Task: estimate the SevenNet-0 (machine-learned potential) result for MoZn3 in P4/mmm, tetragonal.
Answer: formation energy from the elements -0.03 eV per atom

Q: What does DFT-r2SCAN give for RbAuF6 in R-3, rhombohedral?
A: The formation energy from the elements is -1.71 eV per atom.

Task: estimate the PET-OMAD-S (machine-learned potential) result for Ta6PtAg in Pm-3, cubic.
Answer: formation energy from the elements -0.10 eV per atom

Task: estimate the TM result for WV3C4 in Amm2, orthorhombic (remark: doubtful: the cell isn't fully relaxed).
Answer: formation energy from the elements 0.22 eV per atom

Q: What does DFT-PBEsol give for V2Fe3Al in P4/mmm, tetragonal?
A: The formation energy from the elements is -0.35 eV per atom.

Task: estimate the MACE-MPA-0 (machine-learned potential) result for PdCo2InSb in P3m1.
Answer: formation energy from the elements -0.09 eV per atom

Task: estimate the optB88-vdW result for Na3Nb2BiO9 in P-3m1, trigonal.
Answer: formation energy from the elements -2.29 eV per atom

Task: estimate the PET-MAD-S 1.6 (machine-learned potential) result for Cd5HgSe6 in P3m1, trigonal.
Answer: formation energy from the elements -0.68 eV per atom

Q: What does DFT-r2SCAN give for BaRuCoAs2 in I-4m2, tetragonal?
A: The formation energy from the elements is -0.72 eV per atom.

Q: What does SCAN give for AuBiOS in Cmme, orthorhombic (remark: doubtful: it includes the strain energy of another functional's geometry)?
A: The formation energy from the elements is -0.66 eV per atom.

Task: estimate the DFT-r2SCAN result for TiTa2Mo3 in P4/mmm.
Answer: formation energy from the elements -0.13 eV per atom

Q: What does rVV10 give for Nb3SnS8 in P-3m1, trigonal?
A: The formation energy from the elements is -0.93 eV per atom.

Q: What does DFT (LDA) give for Sn2Pb3Se2Te3 in R3m (remark: doubtful: it includes the strain energy of another functional's geometry)?
A: The formation energy from the elements is -0.40 eV per atom.

Q: What does DFT-HSE06 give for Ir3InAl2 in P4/mmm?
A: The formation energy from the elements is -0.86 eV per atom.

Q: What does DFT-r2SCAN give for Ti3In in Pm-3m, cubic?
A: The formation energy from the elements is -0.17 eV per atom.

Task: estimate the SevenNet-l3i5 (machine-learned potential) result for Mn2As5P3 in P1, triclinic.
Answer: formation energy from the elements -0.19 eV per atom